- gas-phase DEA reaction GeCl2(C2H4) + e⁻ → GeCl(C2H4) + Cl⁻: ωB97M-V//ωB97X-D3(BJ) (remark: not checked against measurements) thermodynamic energy threshold E_thr at 0 K 0.09 eV
- the gas-phase dissociative ionization e⁻ + GaMe2(dmp) → GaMe2 + dmp⁺ (rearranged) + 2 e⁻, dmp: 3-dimethylaminopropyl: ωB97M-V//ωB97X-D3(BJ) (remark: not checked against measurements) thermodynamic energy threshold E_thr at 0 K 8.77 eV
- the gas-phase dissociative electron attachment e⁻ + Ru(MeCp) → Ru + MeCp⁻: CCSD(T)//ωB97X-D3(BJ) (remark: not checked against measurements; some of this molecule's thresholds have a large triples correction; an atom's spin-orbit lowering may be too small) thermodynamic energy threshold E_thr at 0 K 1.75 eV
- Ge(CF3)⁺ (rearranged) + H + 2e⁻ channel in the electron ionization of gas-phase GeH(CF3): ωB97M-V//ωB97X-D3(BJ) (remark: not checked against measurements) thermodynamic energy threshold E_thr at 0 K 10.09 eV
- neutral loss of OH on electron ionization of gaseous TiCl3(OH) (products: TiCl3⁺ + OH + 2 e⁻): PBE0-D3(BJ)//ωB97X-D3(BJ) (remark: not checked against measurements) thermodynamic energy threshold E_thr at 0 K 13.23 eV
- gas-phase dissociative electron attachment e⁻ + SbH2(SMe) → SbH2⁻ + SMe: r2SCAN-D4//ωB97X-D3(BJ) (remark: not checked against measurements) thermodynamic energy threshold E_thr at 0 K 0.99 eV
- gas-phase ion-pair formation e⁻ + CH2C≡CH → C2H⁻ + CH2⁺ + e⁻, parent molecule: propargyl radical: ωB97M-V//ωB97X-D3(BJ) (remark: not checked against measurements) thermodynamic energy threshold E_thr at 0 K 13.57 eV
- the gas-phase dissociative electron attachment e⁻ + ReO3(NH2) → ReO3 + NH2⁻: B2GP-PLYP-D3(BJ)//ωB97X-D3(BJ) (remark: not checked against measurements) thermodynamic energy threshold E_thr at 0 K 3.47 eV
- gas-phase dissociative electron attachment e⁻ + Nb(NtBu)Br3 → NbBr3 + NtBu⁻: ωB97M-V//ωB97X-D3(BJ) (remark: not checked against measurements; the double hybrid and the other functionals disagree) thermodynamic energy threshold E_thr at 0 K 5.19 eV
- gas-phase dissociative electron attachment e⁻ + TiCp2Me2 → TiCpMe2 + Cp⁻: r2SCAN-D4//ωB97X-D3(BJ) (remark: not checked against measurements) thermodynamic energy threshold E_thr at 0 K 1.50 eV
- the gas-phase dissociative electron attachment e⁻ + CF3CHFCHF2 → CHF2CHF + CF3⁻, parent molecule: 1,1,1,2,3,3-hexafluoropropane: CCSD(T)//ωB97X-D3(BJ) (remark: not checked against measurements) thermodynamic energy threshold E_thr at 0 K 2.32 eV
- electron-impact cracking of RuOBr4 gas to RuOBr3⁺ + Br + 2e⁻: PBE0-D3(BJ)//ωB97X-D3(BJ) (remark: not checked against measurements) thermodynamic energy threshold E_thr at 0 K 10.29 eV
- the gas-phase dissociative electron attachment e⁻ + CuCp(C2Me2) → Cu(C2Me2) + Cp⁻, C2Me2: 2-butyne: B2GP-PLYP-D3(BJ)//ωB97X-D3(BJ) (remark: not checked against measurements) thermodynamic energy threshold E_thr at 0 K 1.91 eV
- the gas-phase dissociative ionization e⁻ + GaMe(NMe2)2 → GaMe(NMe2)⁺ + NMe2 + 2 e⁻: PBE0-D3(BJ)//ωB97X-D3(BJ) (remark: not checked against measurements) thermodynamic energy threshold E_thr at 0 K 9.14 eV
- electron-attachment-induced fragmentation of vapor-phase CH2CHO into CHCHO⁻ and neutral H, parent molecule: vinoxy radical: ωB97M-V//ωB97X-D3(BJ) (remark: not checked against measurements) thermodynamic energy threshold E_thr at 0 K 2.94 eV
- electron-impact cracking of SiCl2(CO) gas to SiCl(CO)⁺ + Cl + 2e⁻: B2GP-PLYP-D3(BJ)//ωB97X-D3(BJ) (remark: not checked against measurements) thermodynamic energy threshold E_thr at 0 K 11.22 eV
- gas-phase dissociative ionization e⁻ + ScHEt2 → ScEt2⁺ (rearranged) + H + 2 e⁻: CCSD(T)//ωB97X-D3(BJ) (remark: not checked against measurements) thermodynamic energy threshold E_thr at 0 K 8.60 eV
- neutral loss of OH on electron ionization of gaseous TaF(OH) (products: TaF⁺ + OH + 2 e⁻): CCSD(T)//ωB97X-D3(BJ) (remark: not checked against measurements; a ground state's spin is unsure) thermodynamic energy threshold E_thr at 0 K 13.11 eV
- electron-impact ion-pair formation from gas-phase SnH2Br giving SnHBr⁺ and H⁻: ωB97M-V//ωB97X-D3(BJ) (remark: not checked against measurements) thermodynamic energy threshold E_thr at 0 K 9.78 eV
- gas-phase dissociative electron attachment e⁻ + CoCp(OH2) → Co(OH2)⁻ (as loosely held pieces) + Cp: B2GP-PLYP-D3(BJ)//ωB97X-D3(BJ) (remark: not checked against measurements) thermodynamic energy threshold E_thr at 0 K 2.58 eV
- the gas-phase dissociative electron attachment e⁻ + FeBr(CO)3 → Fe(CO)3 + Br⁻: PBE0-D3(BJ)//ωB97X-D3(BJ) (remark: not checked against measurements; a ground state's spin is unsure) thermodynamic energy threshold E_thr at 0 K -0.26 eV
- the gas-phase dissociative electron attachment e⁻ + ReO2Cl3 → ReOCl3 + O⁻: r2SCAN-D4//ωB97X-D3(BJ) (remark: not checked against measurements) thermodynamic energy threshold E_thr at 0 K 3.44 eV
- gas-phase dissociative electron attachment e⁻ + SiHMe(OEt) → SiMe(OEt)⁻ + H: ωB97M-V//ωB97X-D3(BJ) (remark: not checked against measurements) thermodynamic energy threshold E_thr at 0 K 2.13 eV
- the gas-phase dissociative electron attachment e⁻ + CuH2 → CuH⁻ + H: PBE0-D3(BJ)//ωB97X-D3(BJ) (remark: not checked against measurements; the double hybrid and the other functionals disagree) thermodynamic energy threshold E_thr at 0 K 0.86 eV